DFT results

formula & space group & case & functional & remark & result & experiment \\
\hline
Co$_2$Al$_9$ & P2$_1$/c & - & PW91 & - & D(E) averaged from about 0.4 eV below to about 0.4 eV above E$_F$ 0.270 states/eV per atom & - \\
HfTi2Nb3N6 & C2/m & -1% uniaxial strain along [001] & DFT-PBEsol & - & D(E) averaged from about 0.4 eV below to about 0.4 eV above E$_F$ 0.418 states/eV per atom; strain energy E$_s$ 1.239 meV per atom; stress along the uniaxial loading direction (positive for tension) -3.813 GPa & - \\
Au$_5$Ni$_3$Sn$_8$ & P$\bar{3}$m1 & - & DFT-PBEsol & - & D(E) averaged from about 0.4 eV below to about 0.4 eV above E$_F$ 0.411 states/eV per atom & - \\
Zr$_2$Pt$_2$SSe$_7$ & P3m1 & on the lattice of Ti2Pt2SSe7 & PBE+D3(BJ) & - & D(E) averaged from about 0.4 eV below to about 0.4 eV above E$_F$ 0.212 states/eV per atom & - \\
Mg$_5$Hg & P2/m & - & revPBE+D3(BJ) & - & D(E) averaged from about 0.4 eV below to about 0.4 eV above E$_F$ 0.352 states/eV per atom & - \\
In$_4$GaAs$_3$N$_8$ & P3m1 & - & DFT-r2SCAN & - & D(E) averaged from about 0.4 eV below to about 0.4 eV above E$_F$ 0.109 states/eV per atom & - \\
hexagonal CuSe & - & -1.5% biaxial strain in the (0001) plane & DFT-PBE & - & D(E) averaged from about 0.4 eV below to about 0.4 eV above E$_F$ 0.331 states/eV per atom; strain energy E$_s$ 5.626 meV per atom; mean in-plane stress σ$_∥$ (positive = tensile) -2.901 GPa & - \\
RuMo$_3$Si$_8$ & Cmmm & -1% uniaxial strain along [010] & DFT-r2SCAN & - & D(E) averaged from about 0.4 eV below to about 0.4 eV above E$_F$ 0.283 states/eV per atom & - \\
TaWCrC & P-3m1 & P-3m1 order with 0% unlike pairs & DFT (LDA) & - & D(E) averaged from about 0.4 eV below to about 0.4 eV above E$_F$ 0.794 states/eV per atom & - \\
Mo$_3$VS$_8$ & P$\bar{6}$m2 & - & PBE+D3(BJ) & - & D(E) averaged from about 0.4 eV below to about 0.4 eV above E$_F$ 0.157 states/eV per atom; spin polarisation of the electronic states near the Fermi level -22.10 %; largest atomic spin magnetic moment 0.726 μB & - \\
NbWMo$_2$Se$_8$ & P3m1 & -2% biaxial strain in the (0001) plane & PBE+D3(BJ) & - & D(E) averaged from about 0.4 eV below to about 0.4 eV above E$_F$ 0.240 states/eV per atom; strain energy E$_s$ 11.63 meV per atom; mean in-plane stress σ$_∥$ (positive = tensile) -4.636 GPa & - \\
Hf2TiN3 & C2/m & -3% uniaxial strain along [001] & AM05 & - & D(E) averaged from about 0.4 eV below to about 0.4 eV above E$_F$ 0.330 states/eV per atom & - \\
Al$_3$As$_2$Sb & P2/m & - & LDA (VWN) & - & D(E) averaged from about 0.4 eV below to about 0.4 eV above E$_F$ 0.403 states/eV per atom & - \\
NbW$_3$S$_8$ & Pm & - & r2SCAN+D3(BJ) & - & D(E) averaged from about 0.4 eV below to about 0.4 eV above E$_F$ 0.376 states/eV per atom & - \\
Co$_3$Ag & I4/mmm & no spin & LAK & - & D(E) averaged from about 0.4 eV below to about 0.4 eV above E$_F$ 1.885 states/eV per atom & - \\
MnFe2Ni9 & P-3m1 & +4.5% biaxial strain in the (0001) plane & DFT-PBE & - & D(E) averaged from about 0.4 eV below to about 0.4 eV above E$_F$ 0.878 states/eV per atom; spin polarisation of the electronic states near the Fermi level -48.15 %; largest atomic spin magnetic moment 3.462 μB; strain energy E$_s$ 47.80 meV per atom; mean in-plane stress σ$_∥$ (positive = tensile) 13.69 GPa & - \\
CrHf$_4$NbN$_6$ & P$\bar{3}$m1 & -1.2% uniaxial strain along [0001] & DFT-PBEsol & - & D(E) averaged from about 0.4 eV below to about 0.4 eV above E$_F$ 0.314 states/eV per atom; spin polarisation of the electronic states near the Fermi level -11.57 %; largest atomic spin magnetic moment 1.767 μB; stress along the uniaxial loading direction (positive for tension) -4.006 GPa & - \\
Fe$_3$TlTe$_3$ & P6$_3$/m & +2.4% uniaxial strain along [0001], other dimensions held & DFT (LDA) & - & D(E) averaged from about 0.4 eV below to about 0.4 eV above E$_F$ 0.704 states/eV per atom; spin polarisation of the electronic states near the Fermi level 38.38 %; largest atomic spin magnetic moment 2.036 μB & - \\
TaCoAl$_{10}$ & R$\bar{3}$ & - & LAK & - & D(E) averaged from about 0.4 eV below to about 0.4 eV above E$_F$ 0.318 states/eV per atom & - \\
VW$_4$Si$_{10}$ & I4/mmm & +1% biaxial strain in the (100) plane & DFT-PBE & - & D(E) averaged from about 0.4 eV below to about 0.4 eV above E$_F$ 0.219 states/eV per atom; strain energy E$_s$ 3.521 meV per atom; mean in-plane stress σ$_∥$ (positive = tensile) 4.215 GPa & - \\
MoW$_2$S$_9$ & Cmmm & at 4 GPa & GFN1-xTB (tight binding) & - & D(E) averaged from about 0.4 eV below to about 0.4 eV above E$_F$ 0.302 states/eV per atom & - \\
LuCu4Al8 & I4/mmm & +1% biaxial strain in the (001) plane, other dimensions held & DFT-r2SCAN & - & D(E) averaged from about 0.4 eV below to about 0.4 eV above E$_F$ 0.246 states/eV per atom; strain energy E$_s$ 2.288 meV per atom; mean in-plane stress σ$_∥$ (positive = tensile) 2.701 GPa & - \\
PtMn & P4/mmm & - & DFT-r2SCAN & - & D(E) averaged from about 0.4 eV below to about 0.4 eV above E$_F$ 0.357 states/eV per atom; largest atomic spin magnetic moment 3.995 μB & ordered moment 4.3 μB (for Mn, atomically ordered) \\
Pt$_7$Ge$_2$Si$_2$ & P3m1 & on the lattice of Co7Ge2Si2 & AM05 & - & D(E) averaged from about 0.4 eV below to about 0.4 eV above E$_F$ 0.246 states/eV per atom & - \\
ReTe$_2$ & Pa$\bar{3}$ & - & DFT-r2SCAN & doubtful & D(E) averaged from about 0.4 eV below to about 0.4 eV above E$_F$ 0.989 states/eV per atom & - \\
Ba$_2$Ti$_2$Co$_2$As$_4$O & I4/mmm & +1.2% biaxial strain in the (001) plane & DFT-PBE & - & D(E) averaged from about 0.4 eV below to about 0.4 eV above E$_F$ 0.668 states/eV per atom; spin polarisation of the electronic states near the Fermi level 5.27 %; largest atomic spin magnetic moment 0.614 μB; strain energy E$_s$ 2.689 meV per atom; mean in-plane stress σ$_∥$ (positive = tensile) 1.881 GPa & - \\
NaBTe$_2$ & Amm2 & - & DFT-PBE & - & D(E) averaged from about 0.4 eV below to about 0.4 eV above E$_F$ 0.268 states/eV per atom; highest Gamma-point phonon wavenumber of the calculated cell 680.0 cm^-1 & - \\
TiMoSe$_4$ & Pmma & - & PBE+D3(BJ) & - & D(E) averaged from about 0.4 eV below to about 0.4 eV above E$_F$ 0.603 states/eV per atom & - \\
TiTa$_3$Co$_8$ & P3m1 & -1.5% uniaxial strain along [0001] & DFT-PBE & - & D(E) averaged from about 0.4 eV below to about 0.4 eV above E$_F$ 1.347 states/eV per atom & - \\
ordered WSe$_{0.25}$Te$_{1.75}$ & Pm & -3% biaxial strain in the (001) plane & PBE+D3(BJ) & doubtful: the average over energy may be far from the value at the Fermi level itself, and can even change the other way & D(E) averaged from about 0.4 eV below to about 0.4 eV above E$_F$ 0.272 states/eV per atom & - \\
TlSbSeTe & Pmm2 & on the lattice of TlSbSTe & DFT (LDA) & doubtful & D(E) averaged from about 0.4 eV below to about 0.4 eV above E$_F$ 0.429 states/eV per atom & - \\
CsFeSe$_2$ & Immm & no spin & DFT-PBE & doubtful & D(E) averaged from about 0.4 eV below to about 0.4 eV above E$_F$ 0.998 states/eV per atom; E − E$_{FM}$ (reference started ferromagnetic) 257.2 meV per Fe atom & - \\